Computed values

[PBEsol] Ag2ZnSiS4 (Pmn21), +2% biaxial strain in the (001) plane: cell volume per atom = 20.6 Å³/atom
[LDA] Ba3Ta2O8 (No. 166): cell volume per atom = 16.3 Å³/atom